Simulation summary

hybrid DFT (HSE06) predicts that ordered NaSr$_{0.5}$Ca$_{0.5}$MgSiN$_{3}$ (#5) has a mean distance from the Na site to its 3 nearest neighbours of 2.372 Å.